Zn2NbHf in No. 225 by PET-OMAD-S (machine-learned potential) (remark: doubtful: the cell is unstable against strain in DFT) => elastic constant C11 129.7 GPa, elastic constant C12 139.8 GPa, elastic constant C44 74.52 GPa
CdHfNAs in No. 166 by PET-OMat-S (machine-learned potential) => elastic constant C11 139.6 GPa, elastic constant C12 102.7 GPa, elastic constant C13 58.78 GPa, elastic constant C33 135.8 GPa, elastic constant C44 -138.1 GPa
InCdWF6 in No. 149 by PET-OMat-S (machine-learned potential) (remark: doubtful: it relaxed to a cell whose proportions differ from the given one's by over 8%) => elastic constant C11 -10.55 GPa, elastic constant C12 41.42 GPa, elastic constant C13 4.82 GPa, elastic constant C33 11.78 GPa, elastic constant C44 -2.92 GPa
In2Y2BN5 in No. 166 by PET-OMAD-S (machine-learned potential) (remark: doubtful: the cell is unstable against strain in DFT) => elastic constant C11 103.9 GPa, elastic constant C12 325.7 GPa, elastic constant C13 120.8 GPa, elastic constant C33 273.4 GPa, elastic constant C44 65.50 GPa
SnInAs in No. 216 by PBEsol+D3(BJ) (remark: doubtful: the cell is unstable against strain in DFT) => elastic constant C11 46.97 GPa, elastic constant C12 54.86 GPa, elastic constant C44 -24.00 GPa
LiSbTe2 in No. 99 by PET-OMat-S (machine-learned potential) (remark: doubtful: the cell is unstable against strain in DFT) => elastic constant C11 64.26 GPa, elastic constant C12 37.29 GPa, elastic constant C13 15.96 GPa, elastic constant C33 39.05 GPa, elastic constant C44 -86.71 GPa
Mo3AlCN in P-3m1 by PBEsol (remark: doubtful: the cell is unstable against strain in DFT) => elastic constant C11 230.1 GPa, elastic constant C12 243.0 GPa, elastic constant C13 221.0 GPa, elastic constant C33 352.4 GPa, elastic constant C44 102.5 GPa
SnInSb in No. 216 by HSE06 (remark: doubtful: the cell is unstable against strain in DFT) => elastic constant C11 34.95 GPa, elastic constant C12 37.47 GPa, elastic constant C44 -11.28 GPa
Bi2Ba3O5Se in No. 123 by PBEsol (remark: doubtful: the cell is unstable against strain in DFT) => elastic constant C11 171.3 GPa, elastic constant C12 38.17 GPa, elastic constant C13 26.04 GPa, elastic constant C33 95.85 GPa, elastic constant C44 -13.84 GPa
La3Ge in No. 221 by PET-MAD-S 1.6 (machine-learned potential) => elastic constant C11 38.00 GPa, elastic constant C12 46.24 GPa, elastic constant C44 14.20 GPa
AuNaF2 in No. 194 by PET-MAD-S 1.6 (machine-learned potential) => elastic constant C11 88.42 GPa, elastic constant C12 50.81 GPa, elastic constant C13 62.45 GPa, elastic constant C33 154.4 GPa, elastic constant C44 -24.20 GPa
Li5Cl4F in No. 166 by PET-MAD-S 1.6 (machine-learned potential) (remark: doubtful: the cell is unstable against strain in DFT) => elastic constant C11 47.00 GPa, elastic constant C12 48.96 GPa, elastic constant C13 18.93 GPa, elastic constant C33 71.07 GPa, elastic constant C44 20.95 GPa
KrCl2 in No. 136 by BEEF-vdW => elastic constant C11 3.89 GPa, elastic constant C12 5.01 GPa, elastic constant C13 -0.35 GPa, elastic constant C33 9.42 GPa, elastic constant C44 -0.43 GPa
AlIn2AgF6 in No. 225 by PET-MAD-S 1.6 (machine-learned potential) => elastic constant C11 87.18 GPa, elastic constant C12 54.36 GPa, elastic constant C44 -2.36 GPa, highest zone-centre vibration of the computed cell 563.6 cm⁻¹
Sn2Au2InCu in No. 160 by MACE-MPA-0 (machine-learned potential) => elastic constant C11 79.92 GPa, elastic constant C12 58.68 GPa, elastic constant C13 54.26 GPa, elastic constant C33 78.54 GPa, elastic constant C44 1.42 GPa
Rh2FeTi3 in No. 123 by HSE03 (remark: doubtful: the cells may be in different spin or electronic states, so their differences needn't come from the stated change) => elastic constant C11 369.1 GPa, elastic constant C12 91.74 GPa, elastic constant C13 140.9 GPa, elastic constant C33 321.7 GPa, elastic constant C44 -61.67 GPa